the gas-phase dissociation SbH2(OSiMe3) → SbH2 + OSiMe3 was studied in CCSD(T)//ωB97X-D3(BJ) (remark: not checked against measurements), where its bond dissociation energy at 0 K equals 3.52 eV.
the Si-terminated ZrSi2(021) surface with one Si atom at 5.3 Å depth replaced by O (lattice constants c < a < b, O shifts off the site in the relaxed structure) was studied in rev-vdW-DF2, where its distance from O to the nearest Zr equals 2.39 Å.
Within r²SCAN on r²SCAN+rVV10 geometries, a surface O atom (bonded to H and Zn, and to Si of the adsorbate; donating an H bond to O; 0.6 Å above the adsorbate-free surface's top heavy atom) beside intact adsorbed SiHCl3 on hydroxylated wurtzite ZnO(0001), with 5.6 bridging OH per nm² (coverage 0.92 per nm²) (remark: the slab has an unscreened polarization field; at best metastable, as a reacted form is lower; a bond of the surface opens) is found to have a Bader charge of O (ground state) of -1.48 e and a Bader charge of O (with the core hole, counting its charge) of -0.91 e.
Co(acac)2 adsorbed on Co/Si-terminated CoSi(100) precovered with 10.2 H per nm² (1.56 nm² cell, acac: acetylacetonate) was studied in RPBE//rev-vdW-DF2 (remark: the same calculation in rev-vdW-DF2 missed its lab check on clean surfaces), where its adsorption energy (negative if bound) equals 1.17 eV and its change in adsorption energy from the clean surface (positive if weaker) equals 1.40 eV.
The La_Zr–V_O pair in HZO in Pc (O position, neighbour shell 1 Hf + 2 Zr averaging 2.11 Å, spin moment 1 μB at q = 0, 0 μB at q = -1) was studied in DFT-r2SCAN (remark: the host also self-traps holes; such values missed their lab check), where its emission width at 0 K (hole capture at charge -1) equals 0.47 eV.
Cr on Sn's site in rutile SnO2 in P42/mnm (charge +1, spin 1/2, about D2h symmetry, nucleus: Cr with 6 O at 1.89 to 1.90 Å, part of the defect and with the most spin) was studied in r²SCAN on HSE06 geometries (remark: transition-metal guests' couplings missed their lab check; the ground state is unsure; the orbital term is left out, and may be large; in a test radical the isotropic part was over 25% off the all-electron value), where its axial ⁵³Cr hyperfine coupling b (A∥ = a + 2b) equals 22.7 MHz.
Within harmonic transition-state theory on optB88-vdW//rev-vdW-DF2, HCOOH(ads) → CHOH(ads) + O(ads) on Ru(10-15) with 1.2 nm⁻² of preadsorbed 2,3-dimethylbutadiene (1.69 nm² cell, dmbd: 2,3-dimethylbutadiene) (remark: the same calculation in rev-vdW-DF2 missed its lab check on clean surfaces' barriers; an adsorbed state may be short-lived) is found to have a log10 of the forward rate constant in s⁻¹ (200 °C) of 5.8, a log10 of the forward rate constant in s⁻¹ (300 °C) of 7.1 and a log10 of the forward rate constant in s⁻¹ (400 °C) of 8.0.
oxygen vacancy (V_O) close to the interface between amorphous La2O3 and amorphous HfO2 (interface 2, depth 1.2 Å into a-HfO2, CN(Hf) = 3, CN(La) = 1) was studied in DFT-HSE06 (remark: one site in one model; the glass itself may hold the carrier; a lower structure may be missing; this method missed its lab check), where its transition level above valence band of amorphous La2O3 (+2/0) equals 3.98 eV, its transition level below conduction band of amorphous La2O3 (+2/0) equals 0.74 eV, its transition level above valence band of amorphous HfO2 (+2/0) equals 4.73 eV and its transition level below conduction band of amorphous HfO2 (+2/0) equals 0.83 eV.
Within DFT (LDA), perovskite SrZrO3 with 2 Nb substituting for Zr and 1 Sr vacancy per 8 formula units (most favorable arrangement found, cell and ions relaxed, space group P1, pseudo-cubic axes with a ≤ b ≤ c, monodomain fixed-strain response at 0 K) (remark: not checked against measurements; the cell is polar, so this may be a frozen ferroelectric's response) is found to have a permittivity between fields of ±1 MV/cm (along b) of 47.1, a polarization induced by 1 MV/cm (along b, in the stiffer sense) of 4.07 μC/cm², an energy density stored at 1 MV/cm (along b, in the stiffer sense) of 2.05 J/cm³, a polarization induced by 1 MV/cm (along b, in the softer sense) of 4.09 μC/cm² and an energy density stored at 1 MV/cm (along b, in the softer sense) of 2.05 J/cm³.
An O atom (bonded to 2 Ga and 1 Zn; to 2 Ga without the defect; 3.97 Å from the defect) at interstitial H (charge +1; as a hydroxyl; nearest metals Ga at 2.3 Å, Zn at 2.6 Å, Zn at 2.6 Å, Ga at 3.1 Å and Zn at 3.1 Å) in a-GaZnO (Ga:Zn = 2:1) was studied in DFT-r2SCAN (remark: such values missed their lab check; a learned potential made the glass), where its quadrupole coupling C_Q of ¹⁷O equals 5.30 MHz and its field-gradient asymmetry η equals 0.67.
Within r²SCAN on r²SCAN+rVV10 geometries, a Si atom (in Cl3Si; bonded to 3 Cl, and to Si of the surface) of the adsorbed product of the step SiCl3* → SiCl2* + Cl* (earlier: Si2Cl6 dissociates at its bond to SiCl3; SiCl3 = trichlorosilyl) on bare (0001)-oriented β-Si3N4 surface (coverage 0.67 × 10¹⁴ cm⁻²) (remark: the surface is metastable, as it has a lower form; the product may have lower forms) is found to have a Bader charge of Si (ground state) of 2.12 e, a Bader charge of Si (with the core hole, counting its charge) of 1.34 e and an adsorbate's gain of Bader electrons with the core hole (which overstates the charge transfer) of 0.75.
V_O near the SiO2/polar-face 4H-SiC interface (model 3) (1.1 Å deep in amorphous SiO2 measured from interface 1, SiO2 on the (0001) Si face of 4H-SiC, site bonded to 2 Si atoms) was studied in DFT-r2SCAN (remark: one site in one model; shallow levels aren't counted), where its stable charge with the Fermi level at the VBM of 4H-SiC equals 2 e and its stable charge with the Fermi level at the CBM of 4H-SiC equals 0.00 e.
The reaction In-O + H2 → In-H + H-O of one molecule with one In-O bond in amorphous In2O3 (at one 2.11 Å bond picked as typical, with the attacked In bonded to 5 O, and the leaving O to 4 In at angles of 99°, 117° and 126° to the bond) was studied in r²SCAN+rVV10 (remark: a learned potential made the glass; other bonds change too; reducing the cations instead may be far more favourable), where its zero-point correction to the transition-state energy (relative to the free gas and the empty glass) equals 0.10 eV and its zero-point correction to the reaction energy (from the free gas and the empty glass) equals 0.22 eV.
the reaction Ir(MeCp)(cod)* → Ir(cod)* + (MeCp)* on Ir(211) precovered with 7.7 CO per nm² (1.82 nm² cell, cod: 1,5-cyclooctadiene) was studied in r²SCAN+rVV10//rev-vdW-DF2 (remark: the same calculation in rev-vdW-DF2 missed its lab check on clean surfaces' barriers; no saddle, and the path may rise further), where its energy of the proposed path's top above the adsorbed reactant equals 0.63 eV and its energy of the proposed path's top relative to the gas-phase reactant equals -1.23 eV.
The N_O–Ti_Hf pair in zircon-type hafnium silicate (charge 0, spin 1/2, about Cs symmetry, nucleus: Si with 3 O at 1.62 to 1.63 Å and 1 N at 1.73 Å, 1.73 Å from the atom with the most spin) was studied in DFT-HSE06 (remark: the isotropic part lacks core polarization), where its principal ²⁹Si hyperfine value (smallest in size) equals 31.1 MHz, its principal ²⁹Si hyperfine value (middle in size) equals 31.6 MHz and its principal ²⁹Si hyperfine value (largest in size) equals 34.8 MHz.
An O atom (bonded to 2 In and 1 Zn; 2.99 Å from the defect) at interstitial H (charge +1; as a hydroxyl; nearest metals Ga at 2.3 Å, Zn at 2.5 Å, In at 2.6 Å, Ga at 3.0 Å and In at 3.2 Å) in amorphous In-Ga-Zn oxide (In:Ga:Zn = 2:3:1) was studied in DFT-r2SCAN (remark: such values missed their lab check; a learned potential made the glass), where its quadrupole coupling C_Q of ¹⁷O equals 4.55 MHz and its field-gradient asymmetry η equals 0.70.